Computed values

Calculations on CsNaAl₂Te₂S₂ (#2) with r²SCAN+rVV10 yield a calculated minimum direct band gap of 3.14 eV. Calculations on KZnP (#194) with DFT-HSE06 yield a calculated minimum direct band gap of 1.69 eV. Calculations on Mg₂GeO₄ (#74) with DFT-HSE06 yield a calculated minimum direct band gap of 4.92 eV and a calculated E_gap with SO coupling of 4.92 eV. As measured, Mg2GeO4 (spinel, Fd-3m) has an optical gap of 5.1 eV (film, spectroscopic ellipsometry). Calculations on SrPu₂O₄ (#62) with DFT-HSE06 yield a calculated minimum direct band gap of 1.91 eV and a calculated E_gap with SO coupling of 1.77 eV. With DFT-HSE06, we obtain for In4Ga3O9(AsO4) (R-3) a calculated minimum direct band gap of 2.63 eV and a calculated E_gap with SO coupling of 2.42 eV. Calculations on FeTi₂O₅ (#63) with DFT-HSE06 yield a calculated minimum direct band gap of 1.82 eV. Calculations on MgB₁₂H₁₂ (#146) with DFT-HSE06 yield a calculated minimum direct band gap of 6.24 eV. Calculations on iron microcline (KFeSi₃O₈) with r²SCANh yield a calculated minimum direct band gap of 4.37 eV, a ρ_calc of 2.71 g/cm3 and an energy relative to competing phases of -21 meV per atom. In experiments on it, the density is 2.727 g/cm³ (Fe-microcline, 298 K, X-ray diffraction). With DFT-HSE06, we obtain for Ba₄Eu₄Zn₃PtO₁₅ (#186) a calculated minimum direct band gap of 2.00 eV. Calculations on RbCa₂Mo₂O₈(OH)·H₂O (#9) with DFT-HSE06 yield a calculated minimum direct band gap of 5.98 eV, a calculated E_gap with SO coupling of 5.98 eV, a ρ_calc of 3.20 g/cm3 and an energy relative to competing phases of -1 meV per atom. With DFT-r2SCAN, we obtain for Rb₂Lu₂Ti₃O₁₀ (#7) a calculated minimum direct band gap of 2.68 eV. With DFT-HSE06, we obtain for ScOF (#84) a calculated minimum direct band gap of 6.74 eV. With r²SCAN+U, we obtain for NiV₂O₆ (#2) a calculated minimum direct band gap of 2.25 eV. Calculations on MnPaU3N8 (I4mm) with DFT-HSE06 yield a calculated minimum direct band gap of 0.39 eV. With DFT-HSE06, we obtain for Zr₂SnO₅ (#14) a calculated minimum direct band gap of 3.37 eV and a ρ_calc of 5.95 g/cm3. With HSEsol, we obtain for MgCdPtO₄ (#1) a calculated minimum direct band gap of 2.70 eV, a calculated E_gap with SO coupling of 2.63 eV, a ρ_calc of 7.93 g/cm3 and an energy relative to competing phases of 21 meV per atom.